Q: What does PET-OMAD-S (machine-learned potential) give for rhombohedral K4CdN2 (space group R-3m, rhombohedral)?
A: The bulk elastic modulus is 24 GPa.